Computed values

## Ti(0001) with a terrace Cl density of 0.8 per nm², etch step *Ti + *Cl → TiCl(g) (the Ti is an adatom, and takes Cl from the terrace), simulation cell with a 1.19 nm² cross-section parallel to the surface
transition-state theory on rev-vdW-DF2//r²SCAN+rVV10 results
remark: not checked against measurements; its electronic state is in doubt; r2SCAN+rVV10's magnetism here may be an artefact; the products lie above the transition state; the saddle may be that of another motion
log10 of the rate constant of crossing the barrier in s⁻¹ (25 °C): 9.7
log10 of the rate constant of crossing the barrier in s⁻¹ (250 °C): 10.9
log10 of the rate constant of crossing the barrier in s⁻¹ (600 °C): 11.5